Calculated properties

4H-carborundum, Mn incorporated on the Si sublattice (MnSi), 4H polytype, charge +1, spin 1, on the hexagonal site of Si, about C3v symmetry, nucleus: C with 4 Si at 1.88 to 1.90 Å, 4.73 Å from the atom with the most spin, mean of 3 alike
functional: r2SCAN on HSE06 geometries
remark: may be spin-contaminated
net spin on the atom (in its Voronoi cell): -0.006 electrons

amorphous ternary oxide containing gallium and zinc in a mole ratio of 1 to 1, O atom (bonded to 2 Ga and 1 Zn; 3.77 Å from the defect) at an O vacancy (charge +2; the missing O was bonded to 1 Ga and 3 Zn; nearest metals Ga at 2.1 Å, Zn at 2.2 Å, Zn at 2.2 Å, Zn at 2.2 Å and Ga at 3.0 Å)
functional: HSE06 on r2SCAN geometries
remark: such values missed their lab check; a learned potential made the glass; includes a lasting rearrangement of the glass; the sign means little, as η is near 1
quadrupole coupling C_Q of ¹⁷O: 5.78 MHz

polar orthorhombic ZrO₂ with Ti substituting for 6.25% of the cations, coherent with the (111) plane of the polar phase at -3% biaxial strain, in its own most stable orientation, one SQS supercell (Zr₃₀Ti₂O₆₄)
functional: r2SCAN+rVV10
volume per cation site: 32.40 Å³
mean in-plane stress (positive if tensile): -12.8 GPa

amorphous form of InGaZnO₄, O atom (bonded to 1 In, 1 Ga and 1 Zn; 2.48 Å from the defect) at interstitial H (charge +1; as a hydroxyl; nearest metals Zn at 2.2 Å, Zn at 2.4 Å, Zn at 2.7 Å, In at 2.7 Å and In at 2.9 Å)
functional: r²SCAN
remark: not checked against measurements; a learned potential made the glass; without the cell's charged background, about 0.2 eV higher per unit of positive charge; with the core hole its sign may differ
initial-state O 1s binding-energy shift (relative to its element's mean in the defect-free film): -0.02 eV
initial-state O 1s binding-energy shift (relative to the same atom without the defect): -0.07 eV